DFT results

monoclinic BaO3PtSr (space group C2/m) | r2SCAN | rms displacement of Pt along the a axis at 298 K: 0.060 Å | Pt rms displacement from equilibrium along b, ⟨u_b²⟩^(1/2), at 298 K: 0.058 Å | 298 K rms displacement ⟨u_c²⟩^(1/2) of platinum atoms: 0.073 Å | rms displacement of O along the a axis at 298 K: 0.131 Å | O rms displacement from equilibrium along b, ⟨u_b²⟩^(1/2), at 298 K: 0.093 Å | 298 K rms displacement ⟨u_c²⟩^(1/2) of oxygen atoms: 0.115 Å